Relaxed structures from a DFT study of the gas-phase oxidative addition Cu(acac) + N2H4 → Cu(acac)(NH2)2; acac: acetylacetonate

They can include metastable forms and fragments. Learned potentials proposed many of the starting structures.

A free molecule (5 C, 1 Cu, 11 H, 2 N and 2 O atoms, singlet), relaxed in ωB97X-D3(BJ):
21
pbc="F F F"
Cu 0.331 -0.603 -1.487
C 1.676 -0.546 2.482
H 1.707 -1.636 2.631
H 1.313 -0.06 3.396
H 2.705 -0.215 2.273
C 0.811 -0.242 1.284
O 1.196 -0.783 0.196
C -0.318 0.579 1.428
H -0.538 0.981 2.417
C -1.181 0.913 0.371
C -2.37 1.805 0.628
H -3.287 1.269 0.341
H -2.295 2.693 -0.019
H -2.441 2.119 1.677
O -1.056 0.523 -0.835
N 1.453 -1.864 -2.196
H 2.251 -1.79 -1.563
H 1.786 -1.532 -3.099
N -0.248 -0.322 -3.201
H -1.225 -0.073 -3.037
H -0.27 -1.216 -3.686

The reactants' complex (5 C, 1 Cu, 11 H, 2 N and 2 O atoms, singlet), relaxed in ωB97X-D3(BJ):
21
pbc="F F F"
Cu -0.721 1.159 -1.099
C -0.095 -1.734 2.136
H -0.387 -1.11 2.995
H -0.929 -2.424 1.935
H 0.801 -2.313 2.397
C 0.105 -0.838 0.927
O -0.899 -0.161 0.571
C 1.38 -0.83 0.308
H 2.135 -1.483 0.748
C 1.788 -0.075 -0.808
C 3.214 -0.229 -1.299
H 3.196 -0.552 -2.351
H 3.795 -0.947 -0.705
H 3.709 0.754 -1.269
O 1.09 0.75 -1.482
N -2.58 1.829 -1.07
H -3.107 1.288 -1.752
H -2.647 2.804 -1.341
N -3.12 1.701 0.254
H -4.107 1.472 0.205
H -2.619 0.937 0.702
